InLiNa2F6 (space group Fm-3m, No. 225) was studied in HSE06@PBE, where its calculated band-gap energy equals 7.10 eV.